First-principles data

formula	space group	functional	energy of mixing from RbKLu2P2O and CsKLu2P2O in the I4mm structure [meV/atom]
ordered Cs₀.₅Rb₀.₅KLu₂P₂O	#38	r2SCAN	2.207